Computed values

When an ultrathin sheet of BN (P-6m2) (2 layers) is calculated with PBEsol (remark: doubtful), the electron affinity is 1.56 eV. As measured, BN (cubic, F-43m) has an electron affinity of -0.3 eV.
When a (110)-oriented B2 FeCo surface (9.9 Å film) is calculated with PBE, the density of states within about 0.2 eV of the Fermi level is 0.614 states/eV per atom, the spin polarisation near the Fermi level is -46.86 % and the largest spin moment on one atom is 2.880 μB.
We ran LDA on a (11-20)-oriented AlGaNP surface (P3m1) (7.0 Å film) and found that its calculated band gap is 1.04 eV.
We ran HSE03 on antifluorite Li2S and found that its calculated widest gap near the Fermi level is 4.136 eV and its calculated gap between filled and empty levels is 4.136 eV.
When a (100)-oriented ordered Ta0.5Nb0.5N surface (Imm2) (4.4 Å film) is calculated with PET-MAD-S 1.6 (machine-learned potential), the surface energy is 3.34 J/m2.
When a Sb atom occupying a Si lattice site in MnSiN2 (Pna21) (1 in 8) is calculated with r²SCAN+rVV10, the net spin moment of the cell is 1 μB and the largest spin moment on one atom is 3.908 μB.
We ran HSE06@PBE on an ultrathin sheet of Ge2SiP3 (Cm) (1 layer) and found that its ionization energy is 6.02 eV.
We ran r2SCAN on an ultrathin sheet of rhombohedral MoS2 (1 layer) and found that its calculated band gap is 1.90 eV.
We ran PBE on a P atom occupying a Si lattice site (site 4 of 6) in ordered Ge0.25Si0.75 (Cm) (4.17% P) and found that its lattice constant a is 14.49 Å, its lattice constant b is 3.904 Å, its lattice constant c is 6.775 Å, its mean distance from the doped site to its 4 nearest neighbours is 2.404 Å and its change in volume per atom is -0.285 %.
We ran PBE on a (110)-oriented Heusler Ni2MnSi surface (6.0 Å film) and found that its density of states within about 0.2 eV of the Fermi level is 0.548 states/eV per atom, its spin polarisation near the Fermi level is -10.86 % and its largest spin moment on one atom is 3.786 μB.
When CuCo (P-6m2) is calculated with LDA, the calculated band gap is 0.00 eV.
We ran EAM (force field) on ReW4 (C2/m) and found that its volume is 15.2 Å³/atom.
When Ni20Mg3B6 (Fm-3m) is calculated with r2SCAN (remark: doubtful), the density of states within about 0.4 eV of the Fermi level is 0.685 states/eV per atom.
We ran LDA on B substituting for C (site 2 of 6) in NbW2Mo3C6 (P3m1) (5.56% B) and found that its density of states within about 0.4 eV of the Fermi level is 0.338 states/eV per atom.
We ran PBE on a (10-10)-oriented ZnNiLa surface (P-62m) (6.3 Å film) and found that its work function is 2.72 eV.
When ordered Mg0.5Zn0.5O (P3m1) is calculated with PBE, the calculated widest gap near the Fermi level is 1.454 eV and the calculated gap between filled and empty levels is 1.454 eV. When Mg0.5Zn0.5O (alloy) is measured, the band gap is 4.5 eV (film).